[RPBE//rev-vdW-DF2] the reaction CH3C(CH)CH3* → CH3C(C)CH3* + H* on Ni(111) (remark: not checked against measurements): Δ_rE for separately adsorbed species = -0.46 eV
[RPBE//rev-vdW-DF2] Ru(PF₃)(ads) → Ru(ads) + PF₃(ads) on Ru(0001) (remark: this method puts whole depositions too far uphill; a bond is so stretched that an adsorbate may be little more than its pieces; a ligand is bound by another atom than usual): Δ_rE for separately adsorbed species = -0.13 eV